DFT results

Task: estimate the r2SCAN+rVV10 result for WReS₂Se₂ [P3m1, No. 156].
Answer: density of states within about 0.2 eV of the Fermi level 0.598 states/eV per atom

Task: estimate the DFT (PBEsol) result for BaVO₂S [P4/mmm, No. 123].
Answer: density of states within about 0.2 eV of the Fermi level 0.406 states/eV per atom, spin polarisation near the Fermi level 19.25 % and largest spin moment on one atom 0.314 μB

Q: What does rev-vdW-DF2 give for NbSiC₂ [P3̄m1, No. 164]?
A: The density of states within about 0.2 eV of the Fermi level is 0.196 states/eV per atom.

Task: estimate the DFT (PBE) result for Sr2TiReO6 [Fm-3m].
Answer: density of states within about 0.2 eV of the Fermi level 0.415 states/eV per atom, largest spin moment on one atom 0.002 μB and spin polarisation near the Fermi level 12.03 %

Q: What does r2SCAN meta-GGA give for a sheet of TiSnSe2Te2?
A: The density of states within about 0.2 eV of the Fermi level is 0.186 states/eV per atom.

Task: estimate the r2SCAN meta-GGA result for 1T-iridium ditelluride (+1.5% (112̄0) biaxial strain, out-of-plane dimension fixed).
Answer: density of states within about 0.2 eV of the Fermi level 0.566 states/eV per atom and mean Fermi velocity 5.576 10⁵ m/s

Task: estimate the DFT-LDA result for SnGe [R-3m] (+2% biaxial strain in the (0001) plane).
Answer: density of states within about 0.2 eV of the Fermi level 0.148 states/eV per atom, energy relative to the unstrained cell 7.385 meV/atom and mean in-plane stress, positive in tension 2.030 GPa

Q: What does DFT (PBEsol) give for α-tin (ε_[001] = +0.8%, uniaxial)?
A: The density of states within about 0.2 eV of the Fermi level is 0.067 states/eV per atom, the energy relative to the unstrained cell is 0.233 meV/atom and the uniaxial stress, positive in tension is 0.321 GPa.

Task: estimate the WC result for CuAl₃ intermetallic [P4/mmm, No. 123].
Answer: density of states within about 0.2 eV of the Fermi level 0.294 states/eV per atom

Q: What does r2SCAN meta-GGA give for Li₃La intermetallic [Pm3̄m, No. 221]?
A: The density of states within about 0.2 eV of the Fermi level is 1.351 states/eV per atom, the mean Fermi velocity is 1.285 10⁵ m/s and the energy relative to the Fm-3m structure is 89.14 meV/atom.

Task: estimate the DFT (PBE) result for sodium antimonide (NaSb) [P6₃/mmc, No. 194] (hexagonal wurtzite as starting point).
Answer: density of states within about 0.2 eV of the Fermi level 0.705 states/eV per atom

Task: estimate the DFT (PBE) result for MgAl intermetallic [R3̄m, No. 166] (ε_[11̄00] = -2%, uniaxial).
Answer: density of states within about 0.2 eV of the Fermi level 0.397 states/eV per atom, mean Fermi velocity 12.35 10⁵ m/s, energy relative to the unstrained cell 1.685 meV/atom and uniaxial stress, positive in tension -1.579 GPa